First-principles data

Calculations on the recoil ejection of GeCl from the surface of dimerized Si0.5Ge0.5(100) (2×1) with one Cl adsorbed on every dimer atom (kick 50° from the outward normal at a random open azimuth to the group GeCl as a whole, which has 2 Ge-Ge and 1 Ge-Si bonds to the surface and whose Ge lies 2.05 Å below the highest atom, 1.22 nm² cell at 0 K) with r²SCAN molecular dynamics (remark: not checked against measurements) yield a residual outward E_trans of escaped GeCl (est., E_recoil = 8.153 eV) of 0.09 eV, a residual outward E_trans of escaped GeCl (est., E_recoil = 8.602 eV) of 0.23 eV and a residual outward E_trans of escaped GeCl2 (est., E_recoil = 10.68 eV) of 0.32 eV.